First-principles data

## IrCuAl4 in I422
GGA-PBEsol results
incompressibility: 138 GPa

## Ag2NiSn in P4/nmm
GGA-PBEsol results
formation enthalpy: -0.06 eV atom⁻¹

## In4AlP3Sb2 in R3m
SevenNet-0 (machine-learned potential) results
formation enthalpy: -0.18 eV atom⁻¹

## niobium disulfide in P6_3/mmc, neutral S_i defect, 24-atom host supercell, S-rich regime
r²SCAN results
remark: doubtful: it includes the strain energy of another functional's geometry
defect formation enthalpy ΔHf: 2.22 eV

## ordered Sn0.5Ge0.5Se2 in P2/m, free-standing 2D crystal, 1-layer-thick film
revPBE+D3(BJ) results
remark: doubtful: it includes the strain energy of another functional's geometry
formation enthalpy: -0.10 eV atom⁻¹

## gallium phosphate in I-4, (1 0 0) surface, 10.0 Å thick
DFT-LDA results
remark: doubtful: it includes the strain energy of another functional's geometry
surface energy per unit area: 1.01 J/m2

## MnFe3 in Pm-3m, neutral C interstitial, 32-atom cell
GGA-PBEsol results
remark: doubtful
net spin magnetization integrated over the cell: 0.002 Bohr magnetons

## Zr3C2N in P6_322
optB86b-vdW results
electronic DOS in a window of about ±0.4 eV centered on the Fermi energy: 0.312 states/eV per atom

## platinum ditelluride, free-standing 2D crystal
HSE06@PBE results
ionization energy: 4.90 eV

## monoclinic dicopper tin trisulfide, (0 1 0) surface, 11.4 Å thick
HSE results
electron affinity χ: 4.66 eV

## SbBN2 in R3m
PBE+D3 results
calculated Eg: 0.00 eV

## perovskite potassium tantalate, neutral Va_Ta defect, 40-atom supercell, elemental reference states
GGA-PBEsol results
defect formation enthalpy ΔHf: 18.33 eV

## beta-SrSi2 in I41/amd, neutral Sr vacancy, 30-atom cell
GGA-PBE results
mean radial shift ⟨Δr⟩ of the defect's first neighbours (negative if inward): -0.040 angstrom
greatest distance moved by any host atom: 0.098 angstrom

## Ag2PbSiS4 in Aem2
DFT-LDA results
remark: doubtful: it includes the strain energy of another functional's geometry
formation enthalpy: -0.35 eV atom⁻¹

## ordered Ge0.25Sn0.75O2 in P3
HSE06@PBE results
calculated Eg: 3.74 eV

## cubic cesium zirconium iodide, (1 1 1) surface, 13.3 Å thick
PET-OMat-S (machine-learned potential) results
surface energy per unit area: 0.02 J/m2

## thallium monoselenide in P6_3/mmc, (10-10) surface, 13.5 Å thick
GGA-PBE results
mean nearest-neighbor separation: 2.902 angstrom
vertical distance between the film's topmost and bottommost nuclei: 10.68 angstrom
shortest interatomic contact: 2.814 angstrom

## fluorite-type Al2Cu, neutral Va_Cu defect, periodic cell with 48 atoms
GGA-PBE results
electronic DOS in a window of about ±0.4 eV centered on the Fermi energy: 0.313 states/eV per atom

## diamond cubic Si in Fd-3m, (111) surface, 9.5 Å film, hydrogen-capped
HSEsol results
electron affinity χ: 3.51 eV

## rock-salt zirconium nitride in Fm-3m, (0 0 1) surface, 18.2 Å thick
optB88-vdW results
calculated Eg: 0.00 eV
measured: bulk ZrN (NaCl type, Fm-3m): band gap 0 eV (a metal, no gap)

## Nb2W3S5Se5 in Cm, free-standing 2D crystal, 2 monolayers
optB88-vdW results
remark: doubtful
density of states at the Fermi energy: 0.314 states/eV per atom

## tetragonal tin monoxide, Sb_Sn defect, site fraction 1/16
rev-vdW-DF2 results
electronic DOS in a window of about ±0.4 eV centered on the Fermi energy: 0.083 states/eV per atom

## L10 PdAu, (1 1 0) surface, 8.0 Å thick
r²SCAN results
surface energy per unit area: 1.48 J/m2

## Ba2Mg4PbSb3 in P-4m2
PET-OMat-S (machine-learned potential) results
volume per atom: 31.0 Å³/atom